First-principles data

amorphous InGaZnO4 generated with a cooling rate of 270 K/ps, Ga atom (bonded to 4 O; 3.78 Å from the defect) at an O vacancy (charge +2; the missing O was bonded to 1 In, 1 Ga and 1 Zn; nearest metals Zn at 2.0 Å, In at 2.3 Å, Ga at 2.5 Å, Zn at 3.1 Å and In at 3.3 Å)
functional: DFT-r2SCAN
remark: such values missed their lab check; a learned potential made the glass; the sign means little, as η is near 1
quadrupole coupling C_Q of ⁷¹Ga: -8.2 MHz
field-gradient asymmetry η: 0.92

non-crystalline Ga2O3, Ga atom (bonded to 4 O; to 5 O without the defect; 3.69 Å from the defect) at an O vacancy (charge +2; the missing O was bonded to 3 Ga; nearest metals Ga at 2.4 Å, Ga at 2.4 Å, Ga at 3.0 Å, Ga at 3.2 Å and Ga at 3.5 Å)
functional: DFT-r2SCAN
remark: such values missed their lab check; a learned potential made the glass; includes a lasting rearrangement of the glass
quadrupole coupling C_Q of ⁷¹Ga: -20.7 MHz
field-gradient asymmetry η: 0.89

amorphous In-Ga-Zn oxide (In:Ga:Zn = 1:3:2), Ga atom (bonded to 5 O at 1.82 to 2.26 Å), defect-free, quenched sample 3
functional: DFT-r2SCAN
remark: such values missed their lab check; a learned potential made the glass
quadrupole coupling C_Q of ⁷¹Ga: 28.8 MHz
field-gradient asymmetry η: 0.57

amorphous In-Ga-Zn oxide (In:Ga:Zn = 1:3:6), Ga atom (bonded to 4 O; 2.44 Å from the defect) at interstitial H (charge -1; as a hydroxyl; nearest metals Ga at 2.4 Å, Zn at 2.5 Å, Zn at 2.6 Å, Zn at 2.7 Å and Ga at 2.9 Å)
functional: DFT-r2SCAN
remark: such values missed their lab check; a learned potential made the glass; metals trap two of the electrons, and in HSE06 such forms are almost never as stable as charge +1; includes a lasting rearrangement of the glass
quadrupole coupling C_Q of ⁷¹Ga: 30.3 MHz
field-gradient asymmetry η: 0.32

amorphous indium gallium zinc oxide with an atomic ratio of In:Ga:Zn = 2:1:1, Ga atom (bonded to 4 O; 3.50 Å from the defect) at an O vacancy holding one H (charge +1; as H on metal; the missing O was bonded to 2 In and 1 Ga; nearest metals In at 2.1 Å, In at 2.4 Å, Zn at 2.6 Å, Ga at 2.7 Å and Zn at 3.1 Å)
functional: DFT-r2SCAN
remark: such values missed their lab check; a learned potential made the glass
quadrupole coupling C_Q of ⁷¹Ga: -20.1 MHz
field-gradient asymmetry η: 0.57